Within PBEsol ΔSCF on r2SCAN+rVV10 geometries, a surface N atom (bonded to 4 Al; 0.8 Å below the surface's top heavy atom; one of 6 alike) of clean AlN(10-10) surface (remark: its lab check passed, but had no case like this) is found to have an EB(N 1s) (E_vac = 0, calibrated to one experimental line) of 401.90 eV and a N 1s chemical shift referenced to the substrate's own N 1s line of 0.55 eV. Within scalar-relativistic r2SCAN, a free pair of neutral mercury and thallium atoms (lowest-lying state found, rV(r)/(Z_1Z_2) in atomic units) (remark: not checked against measurements) is found to have a screening function φ(1 Å) of 0.00437 and a screening function φ(1.1 Å) of 0.00311. Within rev-vdW-DF2//r2SCAN+rVV10, hydroxylated bixbyite Y2O3(111) (3.1 bridging OH per nm²) with adsorbed H2O (coverage 0.52 per nm², reacted: split into OH (on Y) and H (on O), 1 O-H bond opened) (remark: not checked against measurements; other products may be lower) is found to have an adsorption energy of the reacted state relative to the gas-phase molecule (negative if exothermic) of -0.98 eV. O2 adsorbed on bare Cu(100) (coverage 0.99 per nm², intact) was studied in r2SCAN+rVV10 (remark: this method missed its lab check), where its electronic adsorption energy ΔE_ads, exothermic negative equals -2.05 eV. the gas-phase reaction TiCp(OMe)3 + H2O → TiCp(OH)(OMe)2 + MeOH was studied in r2SCAN-D4//PBE0-D3(BJ) (remark: not checked against measurements), where its reaction enthalpy change, ΔH_rxn (298 K) equals 12.6 kJ/mol. Within optB88-vdW//rev-vdW-DF2, the reaction AlH2(EtCp)* → AlH2* + (EtCp)* on Al/Co-terminated CoAl(110) (remark: the same calculation in rev-vdW-DF2 missed its lab check; the saddle has no imaginary mode on a rigid slab) is found to have an ETS − EIS, with the adsorbed reactant as initial state of 0.58 eV and a transition-state energy relative to the gas-phase reactant of -3.06 eV. a free pair of neutral carbon and nitrogen atoms (lowest state found, referenced to the free atoms) was studied in scalar-relativistic r2SCAN (remark: not checked against measurements), where its interatomic potential energy U(r) at r = 0.6 Å equals 67.63 eV, its interatomic potential energy U(r) at r = 0.7 Å equals 30.28 eV, its interatomic potential energy U(r) at r = 0.8 Å equals 9.931 eV, its interatomic potential energy U(r) at r = 0.9 Å equals -0.599 eV and its interatomic potential energy U(r) at r = 1 Å equals -5.590 eV. Reacted Mo(CO)6 (split into C5MoO5 (on Al and Ru) and CO (on Al and Ru)) on clean RuAl(110) surface (adsorbed at an areal density of 1.00/nm²) was studied in r2SCAN on r2SCAN+rVV10 geometries (remark: other products may be lower), where its Φ (with adsorbate) equals 5.58 eV. rs-GaN with 12.5% Si and 4.17% charge-compensating vacancies on the cation sites (σ = 0, single SQS configuration, Ga40Si6N48) was studied in DFT-PBEsol (remark: not checked against measurements), where its a equals 4.189 Å. Within HSE06 on r2SCAN geometries, an O atom (bonded to 1 Ga and 2 Zn; 3.75 Å from the defect) at interstitial H (charge +1; as a hydroxyl; nearest metals Ga at 2.5 Å, Ga at 2.6 Å, In at 2.6 Å, In at 2.7 Å and In at 2.7 Å) in amorphous InGaZnO4 (cooled at 3 K/ps) (remark: such values missed their lab check; a learned potential made the glass) is found to have a ¹⁷O quadrupolar coupling constant C_Q of 5.69 MHz. Within DFT-HSE06, P on Si's site near the interface of SiO2 on Si(001) (at a depth of 3.7 Å in the Si from interface 1) (remark: one site in one model; shallow levels aren't counted) is found to have a single stable charge state over the full range of EF in the Si gap of 1 e. An O atom (bonded to 1 In, 1 Ga and 1 Zn at 1.94 to 2.10 Å) in amorphous phase of In-Ga-Zn-O with 2:1:1 cation stoichiometry (quenched structure 1, no defects) was studied in r2SCAN with semicore states (remark: such values missed their lab check; a learned potential made the glass), where its ¹⁷O quadrupolar coupling constant C_Q equals -2.41 MHz. the aqueous equilibrium [Ag(CN)3]²⁻ + CN⁻ ⇌ [Ag(CN)4]³⁻ (ligand, in any protonation state: cyanide) was studied in ωB97M-V/C-PCM//B3LYP-D4 with no outer waters (remark: the same calculation in ωB97M-V/SMD missed its lab check), where its log K for binding at 25 °C equals -3.5. Within r2SCAN+rVV10, Co6 cluster adsorbed on clean TiN(100) (no reaction with the surface) (remark: this method missed its lab check) is found to have an energy of the heaped or upright form less the flat-lying form of -0.81 eV. the gas-phase reaction of W(CO)5 with HCl giving the oxidative-addition product WHCl(CO)5 was studied in r2SCAN-D4//ωB97X-D3(BJ) (remark: the same calculation in ωB97M-V missed its lab check on activation energies), where its Δ‡H at 298 K (singlet PES, referenced to separated reactants) equals -29.3 kJ/mol. the gas-phase reaction Pt(vtms)(CO)3 → Pt(CO)3 + SiMe3(vinyl) (vtms: vinyltrimethylsilane) was studied in r2SCAN-D4//PBE0-D3(BJ) (remark: not checked against measurements), where its bond dissociation enthalpy at 298 K equals 44.3 kJ/mol.